DFT results

BaSrPdAg (Amm2)
functional: r2SCAN meta-GGA
lowest optical-branch frequency at the BZ center (negative for an imaginary mode): 61.91 1/cm

LuAl2N3 (Imm2, #44)
functional: r2SCAN meta-GGA
lowest optical-branch frequency at the BZ center (negative for an imaginary mode): 162.8 1/cm
one-third of the trace of the high-frequency dielectric tensor: 5.150
n_avg (long-wavelength limit, mean over directions): 2.269

TiPtZnIn (F-43m, #216)
functional: BEEF-vdW
lowest optical-branch frequency at the BZ center (negative for an imaginary mode): 94.65 1/cm

cubic perovskite RbTaO3, lattice fixed to that of KTaO3
functional: DFT-LDA
remark: doubtful
lowest optical-branch frequency at the BZ center (negative for an imaginary mode): 112.8 1/cm